First-principles data

## cubic Y2O3, defect pair of a germanium-for-yttrium substitution and a germanium-for-yttrium substitution, in its lowest form at each charge
DFT-HSE06 results
remark: not checked against measurements
change in defect formation energy at -1.5% volumetric strain under hydrostatic deformation, charge state +2, Fermi level at the VBM: -284 meV
change in defect formation energy at +1.5% volumetric strain under hydrostatic deformation, charge state +2, Fermi level at the VBM: 256 meV
change in defect formation energy at -2% biaxial strain in the (001) plane, most favorable orientation, charge state +2, Fermi level at the VBM: -498 meV
change in defect formation energy at +2% biaxial strain in the (001) plane, most favorable orientation, charge state +2, Fermi level at the VBM: 255 meV
ΔE_form (-1% strain, uniaxial stress ∥ [110], q = +2, E_F at VBM, most stable orientation): -110 meV
ΔE_form (+1% strain, uniaxial stress ∥ [110], q = +2, E_F at VBM, most stable orientation): -5 meV

## 4H-SiC (No. 186), defect pair of a phosphorus-for-carbon substitution and a scandium-for-silicon substitution, in its lowest form at each charge
DFT-HSE06 results
remark: not checked against measurements
change in defect formation energy at -1.5% volumetric strain under hydrostatic deformation, charge state +1, Fermi level at the VBM: 428 meV
change in defect formation energy at +1.5% volumetric strain under hydrostatic deformation, charge state +1, Fermi level at the VBM: -418 meV
formation energy at -2% (001) biaxial strain relative to the unstrained crystal, charge state +1, Fermi level at the valence band maximum: 1360 meV
formation energy at +2% (001) biaxial strain relative to the unstrained crystal, charge state +1, Fermi level at the valence band maximum: -1149 meV
ΔE_form (-1% strain, uniaxial stress ∥ [100], q = +1, E_F at VBM, most stable orientation): 308 meV
ΔE_form (+1% strain, uniaxial stress ∥ [100], q = +1, E_F at VBM, most stable orientation): -223 meV